linear response in r²SCAN gives Ag2Cs3 in #12 (spin-orbit: if heavy) an EPC constant λ (r2SCAN, SOC-corrected where applicable) of 0.16.